Computed values

Task: estimate the r2SCAN result for silver at a Σ = 17 (410)[001] symmetrical tilt boundary in an fcc copper bicrystal (solute on the most highly compressed Cu site, 0.79 nm² of boundary per solute atom) (remark: this method missed its lab check).
Answer: ΔE_seg (bulk Cu substitutional reference, negative = exothermic segregation) 0.32 eV